First-principles data

Q: What does revPBE give for the (100) facet of marcasite-type ruthenium diantimonide (film 6.0 angstroms in thickness)?
A: The E_vac − EF is 4.41 eV.

Q: What does PET-OMat-S (machine-learned potential) give for a Sb-for-Zn substitution in ordered Mg0.8Zn0.2O (space group No. 166) (substituted fraction x = 1/4)?
A: The substitutional energy is 4.28 eV.